Calculated properties

CH₃NH₂_ad → CH₃NH_ad + H_ad on the (010) facet of ScSi terminated by both Sc and Si (axis lengths c < a < b) | rev-vdW-DF2 (remark: not checked against measurements; the program warned about an electronic state) | reaction energy with each species adsorbed separately -0.58 eV
*CH₃CH₂CH₂CH → *CH₃CH₂CH₂C + *H on the N/Ti-terminated TiN(100) facet | rev-vdW-DF2 (remark: not checked against measurements) | reaction energy with each species adsorbed separately 0.81 eV
clean molybdenum (110) surface, reaction MoCl5 → MoCl4* + Cl* at a full inhibitor layer of (dimethylamino)trimethylsilane (bound by SiMe3(NMe2) → SiC5H14N* + ½ H2; 2.0 per nm²), slab cell with a surface area of 1.54 nm² | r²SCAN+rVV10 (remark: not checked against measurements; the inhibitors move aside, over an unknown barrier) | reaction energy before product desorption, relative to the separated reactants -6.57 eV
Cu(100) whose terrace holds 3.9 F atoms per nm², etch step *CuF + *F → CuF2(g) (the Cu is an adatom, and takes F from the terrace), A = 1.01 nm² per surface cell | r²SCAN+rVV10 (remark: not checked against measurements) | ΔEr for forming the adsorbed products, before they desorb -0.18 eV
hydroxylated wz-ZnO(0001) slab with a bridging OH surface density of 5.6 nm⁻², reaction O-H* + RuO4 → O-RuO3(OH)*, slab cell with a surface area of 1.08 nm² | HSE06-D3(BJ)//r²SCAN+rVV10 (remark: not checked against measurements; other bonds change too; the polar slab has an unscreened field) | ΔE_rxn (separated reactants → adsorbed products, surface annealed) -0.90 eV
clean platinum (111) surface, reaction HfCp2Cl2 → Hf(C5H5)Cl2* + C5H5* (HfCp2Cl2 = dichlorobis(cyclopentadienyl)hafnium), slab cell with a surface area of 1.07 nm² | r²SCAN+rVV10 (remark: not checked against measurements; its electronic state is in doubt) | reaction energy before product desorption, relative to the separated reactants -3.80 eV
the reaction AlH2(acac)* → AlH(acac)* + H* on Ru(0001), acac: acetylacetonate | r²SCAN+rVV10//rev-vdW-DF2 (remark: this method puts whole depositions too far uphill) | reaction energy with each species adsorbed separately 0.02 eV
TiO₂ (rutile, P4₂/mnm, clean (110) surface), ligand transfer O* + CCl4 → O-CCl3* + Cl*, which hands Cl to a top Ti atom (originally bonded to 5 O), A = 1.15 nm² per surface cell | RPBE//r²SCAN+rVV10 (remark: not checked against measurements; other bonds change too; sensitive to the slab's thickness) | energy of reaction, separated reactants to product -1.26 eV
otherwise clean Ge(001)-2×1, strained by +1.5% in its plane, reaction H* + H* → H2(g) (recombinative desorption) at the two atoms of one dimer (Ge-H and Ge-H), 2.64 nm² cell | rev-vdW-DF2//r²SCAN+rVV10 (remark: not checked against measurements) | net reaction energy to the desorbed, separated products 0.83 eV | reaction energy, final state = products on the surface before desorption 0.78 eV | desorption energy of the gaseous product 0.05 eV
silicon-rich a-SiN:H ([H] = 13 at.%, cell composition Si₅₂N₅₆H₁₆), reaction Si-N + H2 → Si-H + H-N of one molecule with one Si-N bond, at one 1.79 Å bond picked for a low product, with the attacked Si bonded to 3 N and 1 Si, and the leaving N to 3 Si at angles of 111° and 128° to the bond | rev-vdW-DF2 on r²SCAN+rVV10 geometries (remark: the same calculation in r2SCAN+rVV10 missed its lab check on reaction energies; the glass is a bond-switching model) | net reaction energy E_rxn (reference: molecule in vacuum and empty glass matrix, negative values favorable) -0.52 eV
SiF₃N(CH₃)₂(ads) → N(CH₃)₂(ads) + SiF₃(ads) on IrSi(011) with Si termination, axes b < a < c | optB88-vdW//rev-vdW-DF2 (remark: not checked against measurements) | reaction energy with each species adsorbed separately -0.76 eV
otherwise H-passivated 4H-SiC(0001) surface with bilayer-high steps, reaction Br* + H* → HBr(g) (recombinative desorption) at an atom of a step's edge and a top atom bonded to it (C-Br and Si-H), lateral cell area of 2.62 nm² | RPBE//r²SCAN+rVV10 (remark: not checked against measurements) | net reaction energy to the desorbed, separated products 1.22 eV
a-Al₂O₃ slab with 7.2 surface OH per nm², reaction O-H* + Mo(NMe2)4 → O-Mo(NMe2)3* + HNMe2 (Mo(NMe2)4 = tetrakis(dimethylamido)molybdenum), slab cell with a surface area of 1.11 nm² | rev-vdW-DF2//r²SCAN+rVV10 (remark: not checked against measurements; a structure isn't fully relaxed; one patch of a glass that a learned potential made; the slab has a lower form) | reaction energy before product desorption, relative to the separated reactants -1.18 eV | desorption energy of the gaseous by-product 0.57 eV
the reaction Sc(cyclo[C(CH2)CHCHCHCH])* → Sc* + cyclo[C(CH2)CHCHCHCH]* on Al/Sc-terminated Al3Sc(111) | r²SCAN+rVV10//rev-vdW-DF2 (remark: this method puts whole depositions too far uphill) | reaction energy with each species adsorbed separately 1.39 eV
the reaction OOH* → O2* + H* on W(110) | r²SCAN+rVV10//rev-vdW-DF2 (remark: not checked against measurements) | reaction energy with each species adsorbed separately 0.21 eV
the reaction cyclo[C(CH2CH3)CH2CH2CH2CH2]* → cyclo[C(CH2CH3)CH2CH2CH2CH]* + H* on Rh(111) | RPBE//rev-vdW-DF2 (remark: not checked against measurements) | reaction energy with each species adsorbed separately -0.24 eV
surface reaction MoNBr₃(ads) → MoNBr₂(ads) + Br(ads) on the Mo/N-terminated (001) plane of β-Mo₂N | RPBE//rev-vdW-DF2 (remark: this method puts whole depositions too far uphill) | reaction energy with each species adsorbed separately -0.04 eV
amorphous Si₃N₄ with 4.3×10¹⁴ cm⁻² NH₂ and 4.3×10¹⁴ cm⁻² NH, reaction CHO2* + H* → HCOOH at a full inhibitor layer of HCOOH (bound by HCOOH + NH2* → CHO2* + NH3; 4.3 per nm²), slab cell with a surface area of 1.16 nm² | r²SCAN+rVV10 (remark: this method missed its lab check on layers' densities and losses; its edge-sharing tetrahedra may be unusually reactive; one patch of a glass that a learned potential made; the slab has a lower form) | ΔEr (gaseous product desorbed) 4.85 eV
a-SiO₂ slab with 4.1 surface OH per nm², reaction [C2H2N3]* + Mo(CO)6 → [C2H2N3]Mo(CO)5* + CO at a full inhibitor layer of 1,2,4-triazole (bound by triazole + OH* → C2H2N3* + H2O; 3.4 per nm²), slab cell with a surface area of 1.45 nm² | r²SCAN+rVV10 (remark: not checked against measurements; one patch of a glass that a learned potential made; the slab has a lower form) | reaction energy before product desorption, relative to the separated reactants 0.02 eV | reaction energy between isolated reactants and isolated products 0.21 eV
otherwise hydrogen-terminated germanium (001)-2×1 surface in which the first atom shares its dimer with one carbon atom, reaction Cl* + H* → HCl(g) (recombinative desorption) at neighbouring atoms of two dimers in one row (Ge-Cl and Ge-H), lateral cell area of 2.56 nm² | r²SCAN+rVV10 (remark: not checked against measurements) | net reaction energy to the desorbed, separated products 2.41 eV
Langmuir–Hinshelwood step cyclo[CH(O)CHCH₂CH₂CHCH](a) + O(a) → cyclo[CH(O)CHCH₂CHCHCH](a) + OH(a) over Ir(211) | RPBE//rev-vdW-DF2 (remark: not checked against measurements) | reaction energy with each species adsorbed separately -0.15 eV
the reaction Ti(N(CH3)2)2Cl2* + H* → Ti(N(CH3)2)Cl2* + HN(CH3)2* on Al-terminated Al3Ti(110) | RPBE//rev-vdW-DF2 (remark: this method puts whole depositions too far uphill) | reaction energy with each species adsorbed separately -0.56 eV
porous OSG (SiCOH) network of composition Si₂₇C₁₈O₄₅H₅₄ with three Si atoms for every two methyl groups, reaction Si-O + H2 → Si-H + H-O of one molecule with one Si-O bond, for one representative 1.62 Å Si–O bond, attacked Si coordinated by 3 O and 1 C, leaving O by 2 Si, Si–O–Si angle 139° | PBE0-D3(BJ) on r²SCAN+rVV10 geometries (remark: the same calculation in r2SCAN+rVV10 missed its lab check on reaction energies; the glass is a bond-switching model) | net reaction energy E_rxn (reference: molecule in vacuum and empty glass matrix, negative values favorable) 1.17 eV
surface reaction AlH₃Br* → AlH₃* + Br* on the Al-terminated γ-TiAl(110) surface | RPBE//rev-vdW-DF2 (remark: this method puts whole depositions too far uphill; a bond is so stretched that an adsorbate may be little more than its pieces) | reaction energy with each species adsorbed separately 0.59 eV
reaction Rh(acac)3* + H* → Rh(acac)2* + Hacac* on Si-terminated MnP-type RhSi(011) (axes b < a < c), Hacac: acetylacetone (enol), acac: acetylacetonate | rev-vdW-DF2 (remark: this method puts whole depositions too far uphill) | reaction energy with each species adsorbed separately -2.75 eV
*W(C₆H₆)₂ → *W(C₆H₆) + *C₆H₆ on the Si-terminated (112) facet of tetragonal-phase WSi₂ | RPBE//rev-vdW-DF2 (remark: this method puts whole depositions too far uphill) | reaction energy with each species adsorbed separately -3.16 eV
(2×1)-reconstructed Si(100) carrying one Cl on every dimer atom, etch step (*Ge)SiCl3 + *Ge-Cl → *Ge-*Ge + SiCl4(g) (SiCl4 leaving, with a neighbour's Cl; once the site has reacted with 2 Cl2; Ge in place of three of the site's Si neighbours), A = 1.18 nm² per surface cell | HSE06-D3(BJ)//r²SCAN+rVV10 with a ωB97M-V cluster correction (remark: r2SCAN+rVV10 missed its lab check on desorption; includes the strain of a crowded layer; other bonds change too) | energy change of reaction through to fully separated products -0.66 eV
a-HfO₂ slab with 6.7 surface OH per nm², reaction O-[C6H11]* + Hf(NMe2)4 → O-Hf(NMe2)3* + [C6H11]NMe2 (Hf(NMe2)4 = tetrakis(dimethylamido)hafnium) at a full inhibitor layer of 3-hexyne (bound by hexyne + H* → C6H11*; 2.5 per nm²), less one molecule per cell,, slab cell with a surface area of 1.19 nm² | r²SCAN+rVV10 (remark: not checked against measurements; one patch of a glass that a learned potential made) | reaction energy before product desorption, relative to the separated reactants -1.57 eV
CH₃CHCH₂(a) → CH₃CCH₂(a) + H(a) on the Al-terminated (100) face of RuAl | RPBE//rev-vdW-DF2 (remark: not checked against measurements) | reaction energy with each species adsorbed separately 0.36 eV
the reaction CHNCH2CH2N* → NCH2CH2N* + CH* on Al/Ni-terminated NiAl(110) | rev-vdW-DF2 (remark: not checked against measurements) | reaction energy with each species adsorbed separately -0.17 eV
the reaction CHC* → CH* + C* on Si-terminated C54-TiSi2(111) | rev-vdW-DF2 (remark: not checked against measurements; the surface itself rearranges) | reaction energy with each species adsorbed separately -0.26 eV
InGaZnO₄ (amorphous), reaction Zn-O + HF → Zn-F + H-O of one molecule with one Zn-O bond, at a representative 2.08 Å Zn–O bond, attacked Zn coordinated by 5 O, leaving O by 3 Zn and 1 In at 86°, 110° and 116° to the bond | r²SCAN+rVV10 (remark: this method missed its lab check on reaction energies; a learned potential made the glass; other bonds change too; the search is unsure in glasses with a metal; the molecule falls apart with no barrier) | net reaction energy E_rxn (reference: molecule in vacuum and empty glass matrix, negative values favorable) -0.52 eV